First-principles data

bare tungsten(110), reaction Ru(EtCp)(dmpd) → Ru(dmpd)* + EtCp* (Ru(EtCp)(dmpd) = (2,4-dimethylpentadienyl)(ethylcyclopentadienyl)ruthenium), supercell area of 1.13 nm²; RPBE//r²SCAN+rVV10 (remark: r2SCAN+rVV10 missed its lab check on barriers; a higher saddle may lie on the way; crowded by its periodic images; the saddle may be that of another motion); transition-state energy referenced to the reactants at infinite separation 0.30 eV
dissociative attachment process e + SbHCl → Cl + SbH⁻ in the gas phase; CCSD(T)//ωB97X-D3(BJ) (remark: not checked against measurements); Eth (thermochemical, 0 K) 1.83 eV
2×1-reconstructed clean Si(001), reaction Ge2H6(g) → Ge2H5* + H* (dissociative adsorption) at the two atoms of one dimer (bare Ge and bare Ge), surface supercell of 2.36 nm²; transition-state theory on rev-vdW-DF2//r²SCAN+rVV10 (remark: r2SCAN+rVV10 missed its lab check on barriers; a barrierless path may exist); lg(r/s⁻¹) per free surface site, gas → TS, 1 Torr, 400 °C 1.2; lg(r/s⁻¹) per free surface site, gas → TS, 1 Torr, 600 °C 1.3; lg(r/s⁻¹) per free surface site, gas → TS, 1 Torr, 800 °C 1.3; lg(r/s⁻¹) per free surface site, gas → TS, 1 Torr, 1000 °C 1.4; base-10 logarithm of the rate constant (s⁻¹) at 400 °C, with the adsorbed state as the initial state 7.5; base-10 logarithm of the rate constant (s⁻¹) at 600 °C, with the adsorbed state as the initial state 8.5
reaction Sc(acac)2* → Sc(acac)* + acac* on Sc/Si-terminated ScSi(010) (axes c < a < b), acac: acetylacetonate; rev-vdW-DF2 (remark: this method missed its lab check; the program warned about an electronic state; only an estimate, as no saddle converged); activation energy from the adsorbed reactant 2.00 eV
tetragonal (P42/nmc) HfO2 with La on 6.25% of the cation sites and Ta on 6.25% of the cation sites, clamped to the polar phase's (001) plane at -2% biaxial strain, in its own lowest orientation, one quasi-random Hf28La2Ta2O64 cell; r2SCAN (remark: not checked against measurements; the tetragonal cell is distorted, and is tetragonal only on average); average high-frequency dielectric constant ε∞ 4.66
gaseous V(NMe2), name: (dimethylamido)vanadium; ωB97X-D3(BJ); Hirshfeld partial charge on vanadium 0.19 e; Hirshfeld group charge q(NMe₂) -0.19 e; Hirshfeld spin density on V 3.95; sum of Hirshfeld atomic spin populations over the dimethylamido ligand 0.05
ZnO (P63mc) with In on 6.25% of the Zn sites (2.6×10²¹ cm⁻³), periodic array of neutral dopants, at the undoped r2SCAN lattice, no spin-orbit coupling; LAK on r²SCAN geometries (remark: not checked against measurements); Fermi level position above the CBM (pristine host, same electron density, compensating jellium) 1.746 eV
the gas-phase dissociative ionization e⁻ + MoCpCl → MoCp + Cl⁺ + 2 e⁻; r²SCAN-D4//ωB97X-D3(BJ) (remark: not checked against measurements); Eth (thermochemical, 0 K) 18.30 eV
amorphous InGaZnO4 of low density (5.53 g/cm³), Ga atom (bonded to 4 O; 3.32 Å from the defect) at an O vacancy (charge +2; the missing O was bonded to 1 In, 2 Ga and 1 Zn; nearest metals In at 2.4 Å, Ga at 2.5 Å, Zn at 2.5 Å, Ga at 2.7 Å and Ga at 3.3 Å); r2SCAN (remark: such values missed their lab check; a learned potential made the glass); gallium-71 quadrupolar coupling C_Q -15.0 MHz; electric field gradient asymmetry parameter 0.60
SiH2SiH2* → 2 SiH2* on Mo(111); rev-vdW-DF2 (remark: this method missed its lab check; the barrier may be too low, as DFT didn't follow the whole path; the saddle is mainly another motion than the bond's breaking); activation energy from the adsorbed reactant 0.66 eV
Mo(CH3NCH2)(N(CH3)2)3 adsorbed on Mo/N-terminated β-Mo2N(001); r²SCAN+rVV10//rev-vdW-DF2 (remark: the same calculation in rev-vdW-DF2 missed its lab check); ΔE_form (ref. Mo(s), CH4(g), NH3(g), H2(g)) 5.59 eV
amorphous SiO2 with 4.1 OH per 100 Å² of surface, reaction Ru(dmbd)(CO)3 → Ru(dmbd)(CO)2* + CO (Ru(dmbd)(CO)3 = tricarbonyl(2,3-dimethylbutadiene)ruthenium) at a full inhibitor layer of trimethoxy(propyl)silane (bound by Si(nPr)(OMe)3 + H* → SiC5H13O2* + CH4O; 2.8 per nm²), less one molecule per cell,, 10 Pa gas pressure, 1.45 nm² cell; transition-state theory on HSE06-D3(BJ)//r²SCAN+rVV10 (remark: not checked against measurements; from a constrained structure, not a true saddle; one patch of a glass that a learned potential made; the products lie above the transition state; the slab has a lower form; with estimated vibrations); common logarithm of the forward reaction rate coefficient (per second, from the adsorbed state) at 250 °C -11.2
gaseous RhOI2, name: diiodooxorhodium; ωB97M-V//ωB97X-D3(BJ) (remark: not checked against measurements; spin-contaminated; probably a little low, as the bonds to iodine come out too short); vertical electron affinity (VEA) 3.17 eV
hexagonal GaN, substitutional Pd on the Ga site, dopant-favourable growth limit, (Δμ_Pd, Δμ_Ga) = (-1.05, -0.27) eV with respect to the elements; r²SCAN with HSE06 band edges (remark: not checked against measurements); formation energy (charge +2, Fermi level at VBM) 4.83 eV; formation energy (charge +1, Fermi level at VBM) 5.20 eV; formation energy (charge 0, Fermi level at VBM) 6.00 eV; formation energy (charge -1, Fermi level at VBM) 8.27 eV; formation energy (charge -2, Fermi level at VBM) 11.35 eV; formation energy with the Fermi level at midgap 6.00 eV
gas-phase dissociation Ga(allyl)⁺ → Ga⁺ + allyl; ωB97M-V//ωB97X-D3(BJ) (remark: not checked against measurements); energy change on dissociation at 0 K 0.91 eV
the gas-phase dissociative electron attachment e⁻ + AgCp → Ag + Cp⁻; B2GP-PLYP-D3(BJ)//ωB97X-D3(BJ) (remark: not checked against measurements); Eth (thermochemical, 0 K) -0.22 eV